WC predicts that Co₅Ni₃ (#65) has a net spin moment of 1.28 μB per atom. r²SCAN-L predicts that AlSiO3 (P-31m) has a mh* (harmonic average over directions) of 0.916 m₀. PET-MAD-S 1.6 (machine-learned potential) gives LiY₂Cu₂ (#127) an average volume per atom of 21.4 Å³/atom. GGA-PBEsol predicts that OsNi6Cu (P4/mmm) has an average volume per atom of 10.9 Å³/atom. r²SCAN predicts that MgPb₂ZnTe₄ (#156) has a calculated energy band gap of 1.03 eV. MACE-MPA-0 (machine-learned potential) predicts that dimanganese phosphide (#140) has a modulus of rigidity (Hill average) of 70.53 GPa, a Young's modulus (Voigt–Reuss–Hill average) of 185.4 GPa, an elastic modulus C11 of 319.6 GPa, an elastic modulus C12 of 146.7 GPa, an elastic modulus C13 of 99.10 GPa and an elastic modulus C33 of 215.7 GPa. HSEsol predicts that Pd₄CuNiIn₆ (#139) has a calculated energy band gap of 0.00 eV. HSE gives Mg₂RuH₆ (#225) (at 12 GPa) a calculated energy band gap of 4.49 eV.